YCu2Si in P63/mmc; r2SCAN meta-GGA; density of states N(E) averaged over approximately E$_F$ ± 0.2 eV 0.482 states/eV per atom
SnZrHf in I4mm; r2SCAN meta-GGA; crystal density 9.733 g/cc; average nearest-neighbor distance 3.053 angstrom; unit cell dimension a 3.692 angstrom; unit-cell parameter c 9.722 angstrom; mean bond length between the Zr site and its 10 nearest neighbours 3.112 angstrom
TaVSi2As2 in P4mm; GGA-PBEsol; formation energy from the elements -0.6 eV per atom
ordered Sn$_{0.2}$Si$_{0.8}$C in I$\bar{4}$; PET-OMAD-S+D3(BJ) (machine-learned potential); Hill shear modulus 146.5 GPa; E$_{Hill}$ 354.6 GPa; elastic stiffness constant C$_{11}$ 367.5 GPa; elastic stiffness constant C$_{12}$ 104.5 GPa; elastic stiffness constant C$_{13}$ 137.9 GPa; elastic stiffness constant C$_{33}$ 339.9 GPa
Ir$_2$LaB$_2$N in I4/mmm; DFT-LDA (remark: without LO-TO splitting); highest-frequency Γ mode without LO–TO splitting 1153 1/cm
CuBa$_4$LiC$_2$O$_{10}$ in I$\bar{4}$2m; r2SCAN0; calculated band gap 3.9 eV
ZnSbO$_2$I in P2$_1$/m; AM05+U (remark: doubtful); directionally averaged hole effective mass (harmonic mean) 0.911 m_e
In3VSe4 in I-43m; r2SCAN meta-GGA (remark: without LO-TO splitting); highest-frequency Γ mode without LO–TO splitting 377 1/cm
InPO$_4$ in I$\bar{4}$; GGA-PBEsol (remark: without LO-TO splitting); highest-frequency Γ mode without LO–TO splitting 1019 1/cm
AlRhPd$_2$ in P4/mmm; HSE06 hybrid DFT; frequency of the lowest Γ-point optical mode (negative values denote imaginary frequencies) 127.8 1/cm
GaO in Imm2, +0.5% axial strain in the [010] direction; r2SCAN meta-GGA; frequency of the lowest Γ-point optical mode (negative values denote imaginary frequencies) 138.3 1/cm; relative permittivity ε$_r$ (electronic contribution, averaged over directions) 4.108; direction-averaged n(0) 2.027
Si$_5$C$_3$Ge$_2$ in I$\bar{4}$m2, biaxial ε$_∥$ = -0.8%, (001) plane; r2SCAN meta-GGA; frequency of the lowest Γ-point optical mode (negative values denote imaginary frequencies) 86.44 1/cm